First-principles data

Crystal; Space group; Theory; Debye-averaged speed of sound [km s⁻¹]; Maximum sound velocity over all directions [km s⁻¹]; Minimum acoustic velocity v_min over all propagation directions [km s⁻¹]; Polycrystalline acoustic impedance [MRayl]; Amorphous limit of the lattice thermal conductivity at 300 K from the Cahill model [W m⁻¹ K⁻¹]
Tl5V3O12 (thallium vanadium oxide); #15; r²SCAN+U; 2.15; 4.11; 1.71; 26.7; 0.63
BaS8 (barium sulfide); #5; r2SCAN; 1.81; 3.61; 1.24; 7.8; 0.37